{"formula": "Mn3RhN", "sg": "No. 221", "xc": "GGA-PBE", "remark": "doubtful: it includes the strain energy of another functional's geometry", "energy of formation [eV per atom]": -0.08}
{"formula": "Ge2Sb2S5", "sg": "No. 8", "xc": "PET-OMat-S (machine-learned potential)", "energy of formation [eV per atom]": -0.21}
{"formula": "TiTaW2Mo4", "sg": "No. 123", "xc": "vdW-DF2", "energy of formation [eV per atom]": -0.14}
{"formula": "ordered LaGa0.5Al0.5O3", "sg": "No. 148", "xc": "GGA-PBEsol", "energy of formation [eV per atom]": -3.08}
{"formula": "LiInIr4O8", "sg": "F-43m", "xc": "r²SCAN", "remark": "doubtful: it includes the strain energy of another functional's geometry", "energy of formation [eV per atom]": -0.94}
{"formula": "Pb2ZrNbO6", "sg": "No. 123", "case": "started as P4/mmm", "xc": "GGA-PBEsol", "energy of formation [eV per atom]": -2.30}
{"formula": "SnReS2Se2", "sg": "No. 156", "xc": "rSCAN", "remark": "doubtful: it includes the strain energy of another functional's geometry", "energy of formation [eV per atom]": -0.14}
{"formula": "Sr2TiPbO6", "sg": "I4/m", "xc": "GGA-PBE", "remark": "doubtful: it includes the strain energy of another functional's geometry", "energy of formation [eV per atom]": -2.37}
{"formula": "NdNiPdAl3", "sg": "P63/mmc", "xc": "PET-OMat-S (machine-learned potential)", "energy of formation [eV per atom]": -0.71}
{"formula": "MAX-phase Ti2AlN", "xc": "GGA-PBE", "energy of formation [eV per atom]": -1.22}
{"formula": "ZnSn2O5", "sg": "No. 63", "xc": "GGA-PBE", "energy of formation [eV per atom]": -1.53}
{"formula": "Co3VPO8", "sg": "No. 12", "xc": "PBE+U", "energy of formation [eV per atom]": -2.01}
{"formula": "ordered W0.75Mo0.25C", "sg": "No. 44", "xc": "GGA-PBEsol", "energy of formation [eV per atom]": -0.24}
{"formula": "ordered Hf0.4Zr0.6N", "sg": "No. 166", "xc": "GGA-PBE", "energy of formation [eV per atom]": -1.76}
{"formula": "YSc3Al2N6", "sg": "No. 156", "case": "P3m1 order with 25% unlike pairs", "xc": "GGA-PBE", "energy of formation [eV per atom]": -1.54}
{"formula": "V2Ta3C5", "sg": "C2/m", "xc": "PET-MAD-S 1.6 (machine-learned potential)", "energy of formation [eV per atom]": -0.67}